Simulation summary

wurtzite AlSb in P63mc; DFT (PBEsol); Debye temperature from elastic constants: 278.7 K; vs measured: AlSb (F-43m): Debye temperature = 292 K
TmZrSb in I4/mmm, +3.6% uniaxial strain along [110]; PET-OMat-S (machine-learned potential); average volume per atom: 25 Å³ per atom